DFT results

orthorhombic Cd$_{2}$MnS$_{3}$ (#44), (010) surface, t$_{film}$ = 18.1 Å
functional: DFT-PBE
largest on-site spin moment: 4.650 Bohr magnetons

orthorhombic HfTiVN$_{3}$ (#44), (010) surface, t$_{film}$ = 6.5 Å
functional: optB88-vdW
remark: doubtful
largest on-site spin moment: 0.001 Bohr magnetons

rhombohedral NiClI (#160), two-dimensional structure, layer count 3
functional: r2SCAN+rVV10
largest on-site spin moment: 1.454 Bohr magnetons

orthorhombic HFeO$_{2}$ (#31)
functional: DFT-HSE06
largest on-site spin moment: 0.896 Bohr magnetons
experiment: HFeO2 (α (goethite), Pnma): ordered moment 4 μB (for Fe)

LiNbO3-type GaFeO$_{3}$ (#161)
functional: SCAN
remark: not the ground state
largest on-site spin moment: 4.148 Bohr magnetons
experiment: GaFeO3 (Pc2_1n, Pna21): ordered moment 3.9 μB (for Fe, Fe1 site)

Na2MnCl4 (Pbam), (010) surface, 6.0 Å film
functional: PBE+U
largest on-site spin moment: 4.636 Bohr magnetons

KGdO2 (R-3m), (11-20) surface, 3.5 Å film
functional: DFT-PBEsol
largest on-site spin moment: 6.763 Bohr magnetons

MgCdZnCuO4 (Pm)
functional: DFT-HSE06
largest on-site spin moment: 0.758 Bohr magnetons

Cr2F3Cl3 (R3), sheet, 1 layer
functional: rev-vdW-DF2
largest on-site spin moment: 2.836 Bohr magnetons

monoclinic Si (#12), V$_{Si}^{×}$ defect (site 3 of 4), 48-atom host supercell
functional: DFT-HSE06
largest on-site spin moment: 0.021 Bohr magnetons

orthorhombic Ba$_{2}$FeNbO$_{6}$ (#38)
functional: HSE03
remark: not the ground state
largest on-site spin moment: 4.039 Bohr magnetons

orthorhombic Li$_{2}$InFeO$_{4}$ (#22)
functional: DFT-PBE
largest on-site spin moment: 3.847 Bohr magnetons

rocksalt CsCl, V$_{Cs}^{×}$ defect, 32-atom host supercell
functional: mBJ
largest on-site spin moment: 0.142 Bohr magnetons

Ta3NbO10 (Amm2), neutral Ta vacancy (site 1 of 3), 28-atom cell
functional: DFT-PBE
remark: doubtful
largest on-site spin moment: 0.592 Bohr magnetons

tetragonal SrCoNiAs$_{2}$ (#119), (100) surface, t$_{film}$ = 8.1 Å
functional: DFT-PBE
remark: doubtful
largest on-site spin moment: 0.533 Bohr magnetons

monoclinic Na$_{2}$Cu$_{2}$TeO$_{6}$ (#12)
functional: r2SCAN+rVV10
largest on-site spin moment: 0.650 Bohr magnetons